DFT results

Task: estimate the DFT-HSE06 result for interstitial O near the interface of amorphous SiO2 on amorphous InGaZnO4 (5.1 Å into the amorphous InGaZnO4 from interface 1, bonded to 1 O at charge +2, bonded to 1 Ga + 1 In + 1 Zn at charge 0) (remark: one site in one model; shallow levels aren't counted; includes a wider rearrangement of the stack; the defect moves or rebonds away from this site; its depth differs with its charge).
Answer: stable charge with the Fermi level at the VBM of amorphous InGaZnO4 2 e and stable charge with the Fermi level at the CBM of amorphous InGaZnO4 0.00 e

Task: estimate the HISS result for near-interfacial O_i defect in an a-HfO2/a-InGaZnO4 stack (0.7 Å into the amorphous InGaZnO4 from interface 2, bonded to 1 Hf + 1 In + 1 O at charge +1, bonded to 2 Hf + 1 In at charge -2) (remark: one site in one model; shallow levels aren't counted; the defect moves or rebonds away from this site).
Answer: stable charge with the Fermi level at the VBM of amorphous InGaZnO4 1 e and stable charge with the Fermi level at the CBM of amorphous InGaZnO4 -2 e

Q: What does DFT-HSE06 give for N_O defect near the interface between amorphous Al2O3 and the amorphous InGaZnO4 beneath it (5.2 Å into the amorphous Al2O3 from interface 2, at a site bonded to 3 Al) (remark: one site in one model; shallow levels aren't counted; a nearby site is lower; a lower state of another sort isn't counted; includes a wider rearrangement of the stack; a more oxidized form may be more stable)?
A: The stable charge with the Fermi level at the VBM of amorphous InGaZnO4 is 5 e and the stable charge with the Fermi level at the CBM of amorphous InGaZnO4 is -1 e.